MACE-MPA-0 (machine-learned potential) predicts that neutral Si on the Ge site (site 4 of 7) in triclinic ordered Si0.5Ge0.5 in P1 (Si-rich case, periodic cell with 28 atoms) has a defect formation enthalpy ΔH_f of 0.04 eV.
GGA-PBEsol predicts that neutral B on the Rh site in cubic Rh3MgB in Pm-3m (35-atom simulation cell, with respect to the elemental phases) has a defect formation enthalpy ΔH_f of 0.34 eV.
HSE gives a neutral Sr vacancy (6-fold site) in rhombohedral HfSr4O6 in R-3c (44-atom simulation cell, with respect to the elemental phases) (remark: doubtful: it includes the strain energy of another functional's geometry) a defect formation enthalpy ΔH_f of 7.73 eV.
LDA gives neutral Ga on the S site in rhombohedral ordered GaSe0.5S0.5 in R3m (28-atom simulation cell, with respect to the elemental phases) (remark: doubtful: it includes the strain energy of another functional's geometry) a defect formation enthalpy ΔH_f of 3.32 eV.
GGA-PBEsol predicts that a neutral Sn vacancy (site 2 of 2) in monoclinic Sn4Ag2Ni3Pd3 in P2/m (24-atom simulation cell, with respect to the elemental phases) has a defect formation enthalpy ΔH_f of 2.21 eV.
r²SCAN gives a neutral Ti vacancy in Ti3N in R-3c (32-atom cell, Ti-rich) a defect formation enthalpy ΔH_f of 3.66 eV.
r2SCAN+SOC gives a neutral C vacancy (next to 6 W) in trigonal W3Ta3C2N4 in P3m1 (48-atom simulation cell, with respect to the elemental phases) (remark: doubtful: it includes the strain energy of another functional's geometry) a defect formation enthalpy ΔH_f of 2.16 eV.
PET-MAD-S 1.6 (machine-learned potential) predicts that a neutral Pd vacancy (6-fold site) in PdAgO2 in P2/m (24-atom cell, from the pure elements) has a defect formation enthalpy ΔH_f of 4.26 eV.
GGA-PBEsol predicts that a neutral F vacancy (site 3 of 3) in a sheet of HfSn2F8 (33-atom simulation cell, with respect to the elemental phases) has a defect formation enthalpy ΔH_f of 4.88 eV.
GGA-PBEsol gives neutral Hf on the Rh site (8-fold site) in rhombohedral InRh4Hf3 in R-3m (32-atom simulation cell, with respect to the elemental phases) a defect formation enthalpy ΔH_f of 2.47 eV.
PBEsol+D3 predicts that neutral Al on the Zn site (next to 3 Al and 6 Mg) in trigonal AlZnMg in P31m (27-atom simulation cell, with respect to the elemental phases) (remark: doubtful: it includes the strain energy of another functional's geometry) has a defect formation enthalpy ΔH_f of 0.19 eV.
r²SCAN gives a neutral Ta vacancy in monoclinic TaZr5Sb2 in C2/c (32-atom simulation cell, with respect to the elemental phases) a defect formation enthalpy ΔH_f of 2.62 eV.
HSE predicts that neutral Sn on the Rh site (site 1 of 3) in tetragonal Sn3AgRh4Sr2 in P-4m2 (30-atom simulation cell, with respect to the elemental phases) (remark: doubtful: it includes the strain energy of another functional's geometry) has a defect formation enthalpy ΔH_f of 2.11 eV.
PET-OMat-S (machine-learned potential) predicts that a neutral Nb vacancy (next to 4 Mn and 10 Nb) in tetragonal MnNb5 in P4/mmm (Nb-rich case, periodic cell with 24 atoms) has a defect formation enthalpy ΔH_f of 3.34 eV.
PET-OMat-S (machine-learned potential) gives a neutral Pd vacancy (site 3 of 4) in tetragonal Pd9ZrSb2 in P4/mmm (24-atom simulation cell, with respect to the elemental phases) a defect formation enthalpy ΔH_f of 0.90 eV.
LAK predicts that neutral Cd on the Sr site in tetragonal CdSrRb2As2 in P-4m2 (24-atom simulation cell, with respect to the elemental phases) (remark: doubtful: it includes the strain energy of another functional's geometry) has a defect formation enthalpy ΔH_f of 1.39 eV.
TM gives a neutral Bi vacancy in Sr4Bi2Sb in I-42d (28-atom cell, from the pure elements) (remark: doubtful: it includes the strain energy of another functional's geometry) a defect formation enthalpy ΔH_f of 0.80 eV.
GGA-PBEsol predicts that neutral Mg on the Y site in hexagonal ZnCuAgY3Mg3 in P-6 (27-atom simulation cell, with respect to the elemental phases) has a defect formation enthalpy ΔH_f of 0.57 eV.
PET-OMat-S (machine-learned potential) gives a neutral Sc vacancy (site 5 of 6) in orthorhombic GaSc6YN8 in Pmm2 (32-atom simulation cell, with respect to the elemental phases) a defect formation enthalpy ΔH_f of 8.76 eV.
GGA-PBEsol gives a neutral Au vacancy in tetragonal GaAgAu2Ba in I-4m2 (25-atom simulation cell, with respect to the elemental phases) a defect formation enthalpy ΔH_f of 0.60 eV.
GGA-PBEsol predicts that a neutral Br vacancy in FrMnBr3 in P63/mmc (30-atom cell, from the pure elements) (remark: not the ground state) has a defect formation enthalpy ΔH_f of 2.61 eV.
GGA-PBEsol predicts that a neutral Ga vacancy (site 2 of 2) in tetragonal Ga5CuTe8 in P-42m (28-atom simulation cell, with respect to the elemental phases) has a defect formation enthalpy ΔH_f of 1.94 eV.
HSE06+D3(BJ) gives a neutral Te vacancy in trigonal Zr3SSe4Te in P3m1 (36-atom simulation cell, with respect to the elemental phases) (remark: doubtful: it includes the strain energy of another functional's geometry) a defect formation enthalpy ΔH_f of 3.58 eV.
r²SCAN predicts that a neutral Na vacancy in monoclinic sodium metagermanate (Na2GeO3) in Cm (36-atom simulation cell, with respect to the elemental phases) has a defect formation enthalpy ΔH_f of 5.03 eV.
HSE predicts that neutral Ca on the Pt site in rhombohedral Pt3NiCaO8 in R-3m (26-atom simulation cell, with respect to the elemental phases) has a defect formation enthalpy ΔH_f of -1.84 eV.
MACE-MPA-0 (machine-learned potential) predicts that a neutral O interstitial defect in tetragonal Ga4Zn3Sr2Ge in P-4m2 (30-atom simulation cell, with respect to the elemental phases) has a defect formation enthalpy ΔH_f of -3.17 eV.
GGA-PBEsol predicts that a neutral Si vacancy (site 1 of 2) in monoclinic Mn2Sr2BaSi4O14 in C2 (46-atom simulation cell, with respect to the elemental phases) has a defect formation enthalpy ΔH_f of 7.71 eV.
GGA-PBEsol gives a neutral Si vacancy (site 2 of 2) in trigonal MoTa2Si2C5 in P3m1 (40-atom simulation cell, with respect to the elemental phases) a defect formation enthalpy ΔH_f of 4.79 eV.
r²SCAN predicts that a neutral Ga vacancy in cubic GaFeMn2 in Fm-3m (32-atom simulation cell, with respect to the elemental phases) (remark: doubtful) has a defect formation enthalpy ΔH_f of 3.27 eV.
SevenNet-l3i5 (machine-learned potential) predicts that a neutral Zr vacancy (next to 4 Hf and 8 Zr) in HfZr6In in P4/mmm (32-atom cell, from the pure elements) has a defect formation enthalpy ΔH_f of 1.72 eV.
r2SCAN+D3(BJ) predicts that a neutral S vacancy (site 5 of 6) in triclinic WTa3S6Te2 in P1 (24-atom simulation cell, with respect to the elemental phases) (remark: doubtful: it includes the strain energy of another functional's geometry) has a defect formation enthalpy ΔH_f of 3.89 eV.
MS-B86bl gives a neutral V interstitial in SrHfV2O8 in P-3m1 (36-atom cell, from the pure elements) (remark: doubtful: it includes the strain energy of another functional's geometry) a defect formation enthalpy ΔH_f of 1.34 eV.